1. wurtzite-structure AlN with 33.3% of its cation sites occupied by Y, (0001) film at -3% biaxial strain, one quasi-random Al32Y16N48 cell: r2SCAN+rVV10 average Born dynamical charge of Al transverse to the c axis 2.59 e, average Born effective charge of Al along the c axis 2.71 e, average Born dynamical charge of Y transverse to the c axis 3.27 e, average Born effective charge of Y along the c axis 3.32 e, average Born dynamical charge of N transverse to the c axis -2.82 e, average Born effective charge of N along the c axis -2.91 e
2. Ru substituting for one Rh atom at a depth of 5.2 Å in Rh(110): BEEF-vdW on rescaled rev-vdW-DF2 geometries (remark: the same calculation in rev-vdW-DF2 missed its lab check on pure metals) formation energy of substitutional Ru on the Rh site (referenced to the elemental solids) 0.04 eV
3. reaction C6H6* → CHCHCHCHCHCH* on Al-terminated γ-TiAl(110): harmonic transition-state theory on RPBE//rev-vdW-DF2 (remark: the reactant is unbound in this method, so this means little) log10(k<sub>f</sub>/s⁻¹) at 200 °C -10.8, log10(k<sub>f</sub>/s⁻¹) at 300 °C -7.1, log10(k<sub>f</sub>/s⁻¹) at 400 °C -4.4
4. amorphous InGaZnO_x (In/Ga/Zn molar ratio 4/1/1), O atom (bonded to 3 In at 2.03 to 2.13 Å), defect-free, quenched sample 1: r2SCAN with semicore states (remark: such values missed their lab check; a learned potential made the glass) ¹⁷O quadrupole coupling constant (C_Q) 4.46 MHz
5. subsurface N migration toward the (100) surface of Cu, 1.7 N atoms/nm², from its most stable site 2.15 to 4.3 Å deep to that up to 2.15 Å deep: rev-vdW-DF2 + harmonic transition-state theory log₁₀(k/s⁻¹) at 200 °C 3.5, log₁₀(k/s⁻¹) at 300 °C 5.1, log₁₀(k/s⁻¹) at 400 °C 6.3
6. decomposition of adsorbed SiHBr<sub>2</sub> to adsorbed SiBr<sub>2</sub> and adsorbed H on silicon-terminated TiSi(210) (indexed with b < c < a): optB88-vdW//rev-vdW-DF2 (remark: not checked against measurements) reaction energy for separately adsorbed reactants and products 0.12 eV
7. one added water molecule (whole or as two hydroxyls) in amorphous Ga-Zn oxide (Ga:Zn = 1:2), charge 0, as two hydroxyls, with O bonded to Ga at 1.92 Å, Zn at 2.13 Å, Zn at 2.16 Å, and O bonded to Ga at 1.86 Å, Zn at 2.16 Å: DFT (r2SCAN) (remark: a learned potential made the glass) highest harmonic frequency from a partial Hessian of the defect atoms only 3452 cm⁻¹, avg. Bader charge per atom of that O -1.29 e
8. fluorinated bixbyite In<sub>2</sub>O<sub>3</sub>(111), F areal density 3.4 × 10¹⁴ cm⁻², ligand transfer F* + HCl → Cl* + HF, which hands Cl to a top In atom (originally bonded to 3 O and 3 F), 1.78 nm² cell: HSE06-D3(BJ)//r2SCAN+rVV10 (remark: not checked against measurements) adsorption energy of the reactant in the initial state, negative when bound -0.23 eV, ΔE<sub>r</sub> from isolated reactants to desorbed products -0.57 eV, ΔE from separated reactants to adsorbed products, prior to desorption -1.58 eV, desorption energy of the gaseous reaction product 1.00 eV
9. near-interface Si dangling bond backed by three N, Si<sub>3</sub>N<sub>4</sub> on the polar faces of Al<sub>0.25</sub>Ga<sub>0.75</sub>N, 1.0 Å into the amorphous Si3N4 from interface 2, the N face, (000-1), of Al0.25Ga0.75N against Si3N4, total charge 0, reaction: Si• + H2O → Si-OH + H: RPBE + transition-state theory with a kT/h prefactor (remark: one path at one site in one model; the released atom ends up bonded, not free; not checked against measurements) log10(k<sub>f</sub>/s⁻¹) with zero-point energy correction at 125 °C 1.4, log10(k<sub>f</sub>/s⁻¹) with zero-point energy correction at 400 °C 6.3, log10 k<sub>r</sub> (s⁻¹, ZPE-corrected, T = 125 °C) 4.6, log10 k<sub>r</sub> (s⁻¹, ZPE-corrected, T = 400 °C) 8.2
10. a rearranged form of amorphous InGaZnO4 with OH, after adsorbing 6.9 HF per nm², 1.16 nm² cell: r2SCAN+rVV10 (remark: a rebuilt layer, which a real surface needn't reach; one patch of a glass that a learned potential made) mean atoms-in-molecules (AIM) charge by Bader partitioning for added H with O coordination number 1 0.64 e, d(H-O), mean for added H bonded to 1 O 0.983 Å
11. one Mo atom on unsupported 1H-MoS<sub>2</sub> monolayer at 2% biaxial tensile strain with a closest pair of S vacancies split between the two faces: RPBE on r2SCAN+rVV10 geometries (remark: the same calculation in r2SCAN+rVV10 missed its lab check) E<sub>b</sub> at the lowest-energy site, relative to the free atom (positive = bound) 3.60 eV, penetration transition-state energy vs. free atom -1.52 eV, lowest-energy-site energy with respect to an adatom on the pristine monolayer -2.58 eV, transition-state energy of through-layer migration, adatom on the pristine layer as reference -0.50 eV
12. gaseous SeCl, name: selenium monochloride: r2SCAN-D4//ωB97X-D3(BJ) (remark: not checked against measurements) vertical ionization potential 9.31 eV, adiabatic IP 9.24 eV, EA_v 2.20 eV, anion VDE 2.42 eV
13. an isolated pair of neutral K and Sn atoms, lowest electronic state found, spin-unrestricted: scalar-relativistic ωB97M-V (remark: unlike r2SCAN's) net number of unpaired electrons at 0.9 Å 1, net number of unpaired electrons at 2.2 Å 1
14. short-circuited TiN(111)/wz-Al<sub>0.67</sub>Sc<sub>0.33</sub>N(0001)/TiN(111) heterostructure with each electrode terminated by its Ti plane, 8 cation planes thick, ordered alloy with zigzag chains of the rarer cation, rock-salt TiN strained to fit the film, abrupt single-domain model, planes counted from the interface that the polarization points away from: r2SCAN+rVV10 (remark: not checked against measurements; the electrode is strained by up to 5.6%) layer-resolved out-of-plane cation–anion polar shift (cation layer 7) 0.53 Å, layer-resolved out-of-plane cation–anion polar shift (cation layer 8) 0.56 Å
15. CHCOH/Ru(10-15): RPBE//rev-vdW-DF2 (remark: the same calculation in rev-vdW-DF2 missed its lab check) energy of adsorption (negative = exothermic) -2.87 eV, energy of formation from CH<sub>4</sub>(g), H<sub>2</sub>O(g) and H<sub>2</sub>(g) 2.77 eV
16. N-doped Σ5 (001) twist grain boundary in bcc Mo, one solute atom per 0.99 nm²: RPBE (remark: only its sign in r2SCAN was checked against measurements) ΔW<sub>sep</sub> per solute atom (Rice-Wang), solute at the most stable site of either fracture surface, negative for embrittlement -0.50 eV
17. Ca-Sn co-doped wurtzite AlN with 4.17% Ca and 4.17% Sn on the cation sites, stress-free, one quasi-random Al44Ca2Sn2N48 cell: r2SCAN+rVV10 effective CN of Al 4.0, mean Al bond length 1.896 Å, effective CN of Ca 4.0, mean Ca bond length 2.223 Å, effective CN of Sn 4.0, mean Sn bond length 2.043 Å
18. pristine (100) surface of TiC, H2 adsorbed, 1.21 nm² cell: RPBE//r2SCAN+rVV10 (remark: not checked against measurements) molecular E<sub>ads</sub>, negative for exothermic adsorption 0.07 eV
19. 4H-SiC, substitutional Na on the C site (Na<sub>C</sub>), on the 2b site with 4 Si neighbours at a mean 1.88 Å: DD-RSH-CAM zero-phonon line energy E<sub>ZPL</sub> for capture of a hole by the defect with charge +1 1.72 eV, lattice relaxation energy for hole capture by the +1 charge state 0.42 eV, mean phonon energy E<sub>ph</sub> for capture of a hole by the +1 charge state 56 meV, classical hole capture barrier (q = +1) 1.00 eV, emission maximum assuming radiative hole capture by a center of charge +1 1.30 eV, PL FWHM (300 K, hole capture, initial charge +1) 0.40 eV
20. a free-standing (101) film of 7 cation layers cut from non-polar orthorhombic (Pbcn) ZrO2, indexed on a 5.0 × 5.6 × 5.2 Å cell, bare: r2SCAN+rVV10 (remark: not checked against measurements; the Pbcn crystal isn't quite a minimum) mean Bader charge of the cations in cation layer 7 from the higher-vacuum-level face 2.60 e
21. silicon (100) surface, 2×1 dimer reconstruction, with one hydrogen atom on each dimer atom, reaction SnCl4 → SnCl3* + Cl*, 1.18 nm² cell: optB88-vdW//r2SCAN+rVV10 (remark: r2SCAN+rVV10 missed its lab check on barriers) activation energy from the adsorbed state 1.55 eV, E<sub>TS</sub> relative to the separated reactants 1.05 eV
22. missing O atom with N added, near the boundary of amorphous SiO<sub>2</sub> on amorphous InGaZnO<sub>4</sub>, 0.8 Å into the amorphous InGaZnO4 from interface 1: hybrid DFT (HSE06) (remark: one site in one model) M<sub>tot</sub> (spin) for charge state +1 0.00 Bohr magnetons, minimum bond length at the N atom (N–O bond), charge state +1 1.515 Å, IAO charge of the N atom, charge state +1 -0.60 e
23. wet-etch step in which aqueous HF<sub>2</sub>⁻ breaks the Si-O bond of the SiO<sub>2</sub> cluster model SiF<sub>3</sub>-OSi(OH)F<sub>2</sub>, 3 further explicit waters, etchant at 1 mol/L, associative path: PBE0-D3(BJ)/SMD//B3LYP-D4 (remark: this method missed its lab check; the change with temperature is unreliable) log₁₀(k<sub>TST</sub>/s⁻¹) per bond (80 °C, [etchant] = 1 M) 9.4
24. alpha-Al<sub>2</sub>O<sub>3</sub>, Ge-N pair (Ge<sub>Al</sub>–N<sub>O</sub>), charge 0, atom: N with 1 Ge at 1.79 Å and 3 Al at 1.85 to 1.93 Å, part of the defect: DFT (r2SCAN) ground-state Bader charge of N -2.04 e